First-principles data

| compound | symmetry | case | theory | remark | result |
|---|---|---|---|---|---|
| As2 Ba2 Cr3 O2 | I4/mmm, no. 139 | - | r2SCAN meta-GGA | - | nearest neighbours (Cr–O) 2.04 Å; nearest neighbours (Cr–As) 2.54 Å; nearest neighbours (Ba–O) 2.75 Å |
| Bi1 O6 Sc1 Te1 | P-31c, no. 163 | conduction electrons | HSE06 with spin–orbit coupling | - | Seebeck coefficient at 300 K (doping 1e+18 per cm³) -418 μV/K; Seebeck coefficient at 300 K (doping 1e+19 per cm³) -228 μV/K; Seebeck coefficient at 300 K (doping 1e+20 per cm³) -104 μV/K; Seebeck coefficient at 300 K (doping 1e+21 per cm³) -63 μV/K |
| Au2 F8 Mg1 | P21/c, no. 14 | at 300 K | r2SCAN meta-GGA | - | median free path (heat carriers) 14 nm; median speed (heat carriers) 1.5 km/s; median lifetime (heat carriers) 8.4 ps |
| Sr4OF6 | P42/nmc | electrons | HSE06 with spin–orbit coupling | - | highest power factor over relaxation time (300 K) 3.0 ×10¹⁰ W/(m K² s); highest power factor over relaxation time (600 K) 8.6 ×10¹⁰ W/(m K² s); highest power factor over relaxation time (900 K) 15 ×10¹⁰ W/(m K² s) |
| Li8 Nb1 O6 | P-1, no. 2 | - | r2SCAN meta-GGA | - | highest phonon frequency 777 cm-1; highest longitudinal phonon frequency at gamma 777 cm-1; mean phonon frequency 411 cm-1; Debye temperature of the mean phonon frequency 788 K; widest phonon gap 14 cm-1; zero point energy 76.4 meV/atom |
| Cs4 F12 Ga2 K1 Li1 | R-3m, no. 166 | conduction electrons | r2SCAN with spin–orbit coupling | - | Seebeck coefficient at 600 K (doping 1e+18 per cm³) -492 μV/K; Seebeck coefficient at 600 K (doping 1e+19 per cm³) -297 μV/K; Seebeck coefficient at 600 K (doping 1e+20 per cm³) -123 μV/K |
| MnCu3 | Pm-3m | - | DFT (PBEsol) | - | current weighted mean free path at 300 K 7.4 nm; size of the currents spin polarisation 0.0 % |
| Ag1 Nb1 O6 Te1 | P-31c, no. 163 | holes in the valence band | r2SCAN with spin–orbit coupling | The undoped crystal's own electrons and holes change the coefficient by 10 μV/K or more up to 10¹⁸ per cm³ at 600 K and up to 10¹⁹ at 900 K, and the second set's often at heavier doping and lower temperature too. Those values, of which some even have their sign reversed, hang on the gap, and on giving electrons and holes the same relaxation time. r2SCAN usually makes a gap too narrow. HSE06 gives these bands a gap of 1.99 eV | Seebeck coefficient at 300 K (doping 1e+18 per cm³) 680 μV/K; Seebeck coefficient at 300 K (doping 1e+19 per cm³) 482 μV/K; Seebeck coefficient at 300 K (doping 1e+20 per cm³) 288 μV/K; Seebeck coefficient at 300 K (doping 1e+21 per cm³) 122 μV/K |